| formula | case | functional | remark | areal density of contacts between oxygen in the film and ruthenium in the electrode [per nm²] | smallest interatomic separation between film-side O and electrode-side Ru [Å] | mean separation of film O and electrode Ru atoms in contact across the interface [Å] | areal density of contacts between zirconium in the film and ruthenium in the electrode [per nm²] | smallest interatomic separation between film-side Zr and electrode-side Ru [Å] | mean separation of film Zr and electrode Ru atoms in contact across the interface [Å] |
|---|---|---|---|---|---|---|---|---|---|
| (111)-oriented polar orthorhombic ZrO2 (space group Pca2_1) between short-circuited (0001)-oriented ruthenium electrodes | 6 cation planes thick, hcp Ru strained to fit the film, abrupt single-domain model, polarization counted from cubic fluorite, with 1 O added for each outermost cation at its top interface, polarized toward the top interface, at the interface that the polarization points toward | r2SCAN+rVV10 | not checked against measurements | 28.4 | 2.00 | 2.08 | 13.1 | 3.36 | 3.62 |